First-principles data

ScRhLi2O4 in P-3m1
functional: SCAN
remark: doubtful: the cell isn't fully relaxed
m_e*: 0.98 mₑ

VS2 in P-3m1
functional: DFT (LDA)
mean atomic volume: 15.4 Å3/atom

SnZrBa2O6 in P4/mmm
functional: DFT-PBE
remark: doubtful
directional harmonic mean hole mass ⟨1/m_h*⟩⁻¹: 1.264 mₑ

cubic perovskite CsCdF3 in Pm-3m, -1% uniaxial strain along [110]
functional: PET-MAD-S 1.6+D3(BJ) (machine-learned potential)
remark: without LO-TO splitting
ω_max(Γ): 399 1/cm